RuPt intermetallic (No. 187); WC; density of states within about 0.2 eV of the Fermi level 1.387 states/eV per atom; mean Fermi velocity 3.585 10⁵ m/s
Ta2NbN3 (P-62m); GGA-PBE; volume 11.4 Å³ per atom